First-principles data

- GaAs, silicon-nitrogen pair (Si(Ga)–N(As)), charge 0, spin 1/2, about Cs symmetry, nucleus: As with 1 Si at 2.45 Å and 3 Ga at 2.48 to 2.51 Å, 2.45 Å from the atom with the most spin, mean of 2 alike: DD-PBE0 on HSE06 geometries (remark: this charge is never the stable one; probably depends on the cell's size) quadrupole coupling eQVzz/h of ⁷⁵As 64.1 MHz, net spin on the atom (in its Voronoi cell) 0.027 electrons